Simulation summary

We ran HSE06 on r2SCAN geometries on an H on metal at an O vacancy holding two H (charge 0) in amorphous In-Zn oxide (In:Zn = 1:1) (remark: such values missed their lab check, which had only other elements; a learned potential made the glass; some sites aren't minima in HSE06; some sites include a lasting rearrangement of the glass) and found that its size of the quadrupole coupling C_Q of ²H (mean over the 3 sites where it's bonded to 1 In and 1 Zn) is 0.068 MHz. When a hydroxyl's H at interstitial H (charge -1; with two electrons trapped on metals) in amorphous phase of In-Ga-Zn-O with 3:2:1 cation stoichiometry is calculated with LAK on r2SCAN geometries (remark: such values missed their lab check, which had only other elements; a learned potential made the glass; most sites may ionize in a larger cell; some sites aren't minima in HSE06; some sites include a lasting rearrangement of the glass; most sites are probably less stable than at charge +1), the size of the quadrupole coupling C_Q of ²H (mean over 32 sites) is 0.236 MHz, the size of the quadrupole coupling C_Q of ²H (lowest of 32 sites) is 0.133 MHz, the size of the quadrupole coupling C_Q of ²H (highest of 32 sites) is 0.303 MHz, the scatter (1σ) of the size of the quadrupole coupling C_Q of ²H (over 32 sites) is 0.051 MHz, the size of the quadrupole coupling C_Q of ²H (mean over the 9 sites where its O is bonded to 2 In and 1 Ga) is 0.217 MHz and the size of the quadrupole coupling C_Q of ²H (mean over the 3 sites where its O is bonded to 2 In and 1 Zn) is 0.269 MHz. When a hydroxyl's H at interstitial H (charge -1; with two electrons trapped on metals) in amorphous phase of In-Ga-Zn-O with 1:4:1 cation stoichiometry is calculated with r2SCAN meta-GGA (remark: such values missed their lab check, which had only other elements; a learned potential made the glass; some sites may ionize in a larger cell; some sites aren't minima in HSE06; most sites include a lasting rearrangement of the glass; most sites are probably less stable than at charge +1), the size of the quadrupole coupling C_Q of ²H (mean over the 4 sites where its O is bonded to 1 In and 2 Ga) is 0.223 MHz and the size of the quadrupole coupling C_Q of ²H (mean over the 4 sites where its O is bonded to 1 In, 1 Ga and 1 Zn) is 0.268 MHz. When an H on metal at an O vacancy holding one H (charge -1; with two electrons trapped on metals) in amorphous In-Zn oxide (In:Zn = 5:1) is calculated with r2SCAN meta-GGA (remark: such values missed their lab check, which had only other elements; a learned potential made the glass; most sites may ionize in a larger cell; some sites aren't minima in HSE06; most sites are probably less stable than at charge +1), the size of the quadrupole coupling C_Q of ²H (mean over 13 sites) is 0.052 MHz, the size of the quadrupole coupling C_Q of ²H (lowest of 13 sites) is 0.020 MHz, the size of the quadrupole coupling C_Q of ²H (highest of 13 sites) is 0.077 MHz and the scatter (1σ) of the size of the quadrupole coupling C_Q of ²H (over 13 sites) is 0.018 MHz. When an H on metal at an O vacancy holding two H (charge 0) in amorphous phase of In-Ga-Zn-O with 5:1:6 cation stoichiometry is calculated with LAK on r2SCAN geometries (remark: such values missed their lab check, which had only other elements; a learned potential made the glass; some sites include a lasting rearrangement of the glass), the size of the quadrupole coupling C_Q of ²H (mean over 12 sites) is 0.060 MHz, the size of the quadrupole coupling C_Q of ²H (lowest of 12 sites) is 0.038 MHz, the size of the quadrupole coupling C_Q of ²H (highest of 12 sites) is 0.087 MHz and the scatter (1σ) of the size of the quadrupole coupling C_Q of ²H (over 12 sites) is 0.018 MHz. We ran HSE06 on r2SCAN geometries on an H on metal at an O vacancy holding one H (charge +1) in amorphous phase of In-Ga-Zn-O with 1:3:2 cation stoichiometry (remark: such values missed their lab check, which had only other elements; a learned potential made the glass; some sites include a lasting rearrangement of the glass) and found that its size of the quadrupole coupling C_Q of ²H (mean over 24 sites) is 0.065 MHz, its size of the quadrupole coupling C_Q of ²H (lowest of 24 sites) is 0.033 MHz, its size of the quadrupole coupling C_Q of ²H (highest of 24 sites) is 0.091 MHz, its scatter (1σ) of the size of the quadrupole coupling C_Q of ²H (over 24 sites) is 0.015 MHz, its size of the quadrupole coupling C_Q of ²H (mean over the 6 sites where it's bonded to 2 Ga) is 0.074 MHz and its size of the quadrupole coupling C_Q of ²H (mean over the 6 sites where it's bonded to 1 Ga and 1 Zn) is 0.078 MHz.